DFT results

With DFT (PBEsol), we obtain for MgCd3SeTe3 [P3m1] (-1.2% biaxial strain in the (0001) plane) a calculated electronic band gap of 0.51 eV.

Calculations on Li7O6Ta [R3] with HSE06 hybrid DFT yield a calculated min. direct gap of 6.363 eV and a median ħω of optical transitions of 11.31 eV.

With r2SCAN meta-GGA, we obtain for AgC2KN2 [R-3m] (uniaxial [1-100] strain of -3%, laterally clamped) (remark: doubtful) an electron band mass of 0.76 m_0.

With r2SCAN+rVV10, we obtain for Bi2Ge3Se3Te3 [R3m] a DOS near EF (about ±0.4 eV) of 0.196 states/eV per atom.

With r2SCAN meta-GGA, we obtain for HfO8Si2Zr [Pm] a Si-site bond length averaged over the 5 nearest neighbours of 1.732 Å.

With MACE-MPA-0 (machine-learned potential), we obtain for FeGaMn6N2 [Fm-3m] a Hill-averaged shear modulus GH of 76.95 GPa, a Hill Young's modulus EH of 192.0 GPa, an elastic tensor component C11 of 234.2 GPa, an elastic tensor component C12 of 72.98 GPa, an elastic tensor component C44 of 74.60 GPa and a Poisson's ratio (Hill) of 0.247.

Calculations on AlMg2O6Ta [R3] with HSEsol yield a calculated electronic band gap of 5.93 eV.

With r2SCAN+D3(BJ), we obtain for AgIn5 [I4/mcm] (P = 1 GPa) a mean atomic volume of 23.9 Å^3/atom.

With r2SCAN+D3(BJ), we obtain for Ge2SSe3 [P-1] a calculated density of 5.095 g/cc, a mean nearest-neighbour (NN) spacing of 2.480 Å, a lattice constant a of 6.545 Å, a unit-cell edge length b of 7.084 Å, a lattice parameter c of 7.087 Å and a Ge-site bond length averaged over the 6 nearest neighbours of 2.515 Å.

With SevenNet-l3i5 (machine-learned potential), we obtain for CInOY [P63mc] an incompressibility of 111 GPa.

With DFT (PBEsol), we obtain for Fe4Ir [I4/m] (+2.4% biaxial strain in the (100) plane) a lattice parameter c of 2.903 Å, a calculated density of 11.42 g/cc, a mean nearest-neighbour (NN) spacing of 2.455 Å, a shortest center-to-vertex distance in the Ir coordination polyhedron of 2.535 Å, a maximum first-shell Ir–neighbour separation r_max of 2.903 Å and a strain perpendicular to the (100) plane of -2.202 %.

Calculations on AgBi2ClS3 [P21/m] (biaxially strained by +1% in the (001) plane) with DFT (PBEsol) yield an elastic strain energy of 0.661 meV atom⁻¹ and an average in-plane normal stress (+ tensile, − compressive) of 0.574 GPa.

With MS-PBEl, we obtain for hexagonal WO3 [P6/mmm] (+2% biaxial strain in the (11-20) plane) (remark: doubtful) a directionally averaged hole effective mass (harmonic mean) of 1.921 m_0.

With SevenNet-l3i5 (machine-learned potential), we obtain for Au2CoPdSn4 [C2/m] a lowest optical-branch frequency at the BZ center (negative for an imaginary mode) of 43.34 cm⁻¹.

Calculations on GaB3N3As [P3m1] with DFT (PBEsol) (remark: without LO-TO splitting) yield a maximum zone-center phonon frequency (no LO-TO splitting) of 1079 cm⁻¹.

With HSE06 hybrid DFT, we obtain for Sb2SrTi [R-3m] (remark: doubtful: it includes the strain energy of another functional's geometry) a formation enthalpy of -0.76 eV per atom.

Calculations on Ru6Cu2IrCo6 [Cm] (+1.6% uniaxial strain along [001], other dimensions held) with DFT (PBEsol) (remark: not the ground state) yield a DOS near EF (about ±0.4 eV) of 1.356 states/eV per atom, a DOS spin polarization near EF of -13.30 %, a maximum local spin moment of 1.440 μB, an elastic strain energy of 4.365 meV atom⁻¹ and a σ_uniaxial (tensile > 0) of 7.116 GPa.

With r2SCAN+rVV10, we obtain for S3Sb4 [R-3m] (biaxially strained by -2% in the (0001) plane) a lattice constant a of 3.945 Å, a lattice parameter c of 41.27 Å, a calculated density of 5.224 g/cc, a mean nearest-neighbour (NN) spacing of 2.751 Å, a shortest center-to-vertex distance in the S coordination polyhedron of 2.680 Å and a maximum first-shell S–neighbour separation r_max of 2.883 Å.

Calculations on CaO8STeZn [P3m1] with HSE06 hybrid DFT yield a calculated electronic band gap of 4.24 eV.

With BEEF-vdW, we obtain for Au3C6KN6Pd [P312] (remark: doubtful: a missing or small moment may come from starting with too little spin, or none) a formation enthalpy of 0.25 eV per atom.

Calculations on Al5As6In2Sb [R3m] with PET-MAD-S 1.6 (machine-learned potential) yield an incompressibility of 62 GPa.

With optB88-vdW, we obtain for C9H5N [P-1] a calculated electronic band gap of 2.87 eV.

Calculations on Ag2AuCdSc4 [R-3m] (+1% axial strain in the [0001] direction) with r2SCAN meta-GGA yield a mean strain normal to the load axis of -0.242 %.

With PET-OMat-S (machine-learned potential), we obtain for Co2Ni4Pd3 [C2/m] (remark: without LO-TO splitting) a maximum zone-center phonon frequency (no LO-TO splitting) of 248 cm⁻¹.